Calculated properties

Crystal; Symmetry; Case; Method; Remark; Result
Mg2ZnTe3 (magnesium zinc telluride); Cc, No. 9; -; SCAN; -; magnetic moment per atom 0.00 μB/atom
Ni2GaO4; Fd-3m; -; r2SCAN; -; "shear elastic modulus 53 GPa; E 148 GPa"
Mg8Al8O7N8S; P1, No. 1; -; HSE06; -; enthalpy of formation -1.96 eV atom⁻¹
Np-Ni-Pt compound NpNi4Pt; F-43m, No. 216; (111) facet; r2SCAN; on the Np side of (111), with the saddle 0.62 eV below the gas; dissociative adsorption barrier of gas-phase H2O (r2SCAN) 0.00 eV